Task: estimate the RPBE//rev-vdW-DF2 result for the reaction cyclo[C(CHCH)CHCHCHCH]* + O* → cyclo[C(CHC)CHCHCHCH]* + OH* on Ru(10-11) (remark: not checked against measurements).
Answer: Δ_rE for separately adsorbed species 0.22 eV

Task: estimate the optB88-vdW//rev-vdW-DF2 result for the reaction MoOCl3* + Al* → MoOCl2* + AlCl* on Mo(110) (remark: this method puts whole depositions too far uphill).
Answer: Δ_rE for separately adsorbed species -0.09 eV

Task: estimate the optB88-vdW//rev-vdW-DF2 result for CF2* → CF* + F* on Rh(111) (remark: not checked against measurements).
Answer: Δ_rE for separately adsorbed species -0.67 eV